neutral Cr atom interacting with a neutral Cs atom in vacuum, lowest state found, head-on (180° c.m. scattering), c.m. energies
functional: scalar-relativistic ωB97M-V
remark: not checked against measurements
internuclear separation at closest approach for E = 1 eV: 2.288 Å
internuclear separation at closest approach for E = 3 eV: 2.044 Å
internuclear separation at closest approach for E = 10 eV: 1.731 Å
internuclear separation at closest approach for E = 30 eV: 1.438 Å
internuclear separation at closest approach for E = 100 eV: 1.129 Å
internuclear separation at closest approach for E = 300 eV: 0.872 Å